| crystal | space group | functional | electron effective mass m* [mₑ] |
|---|---|---|---|
| Cu<sub>2</sub>FeGaO<sub>4</sub> | P-3m1 | r²SCAN+U | 3.10 |
| AuTeBr8 | P-1 | r²SCAN+rVV10 | 1.60 |